Computed values

crystal, symmetry, system, method, remark, result
monoclinic hafnium dioxide, "P2_1/c, #14", "Ti-for-Hf substitution complexed with a Si-for-Hf substitution, -1 charge state, S = 1/2, symmetry close to C1", PBEsol on HSE06 geometries, -, integrated spin density summed over all Hf sites 0.06 electrons; integrated spin density summed over all O sites 0.11 electrons; integrated spin density summed over all Si sites 0.00 electrons; integrated spin density summed over all Ti sites 0.83 electrons
HfZrO4, Pc, "W on Hf's site next to a vacancy of Hf, polar orthorhombic phase, Hf and Zr in alternate (001) planes, charge -3, spin 1/2, about C1 symmetry", PBEsol on HSE06 geometries, -, integrated spin density summed over all Hf sites 0.01 electrons; integrated spin density summed over all O sites 0.26 electrons; integrated spin density summed over all W sites 0.66 electrons; integrated spin density summed over all Zr sites 0.08 electrons
hafnium orthosilicate, "I4_1/amd, #141", "P-for-Si substitution complexed with a P-for-Si substitution, -1 charge state, S = 1/2, symmetry close to C1", PBEsol on HSE06 geometries, this charge is never the stable one, integrated spin density summed over all Hf sites 0.09 electrons; integrated spin density summed over all O sites 0.41 electrons; integrated spin density summed over all P sites 0.47 electrons; integrated spin density summed over all Si sites 0.02 electrons